DFT results

Os (space group P63/mmc), interstitial O, under 1 bar each of H2O and H2, if no compound forms | RPBE on rescaled r2SCAN geometries (remark: the same calculation in r2SCAN missed its lab check on heats of solution) | log10 of the solubility in O atoms per host atom (100 °C) -71.4 | log10 of the solubility in O atoms per host atom (400 °C) -40.6 | log10 of the solubility in O atoms per host atom (800 °C) -26.2
Ta (space group Im-3m), interstitial O, under 1 bar of O2, if no compound forms | PBEsol on rescaled r2SCAN geometries (remark: the same calculation in r2SCAN missed its lab check on heats of solution; beyond the dilute limit, so only a formal value) | log10 of the solubility in O atoms per host atom (100 °C) 47.0 | log10 of the solubility in O atoms per host atom (400 °C) 24.2 | log10 of the solubility in O atoms per host atom (800 °C) 13.7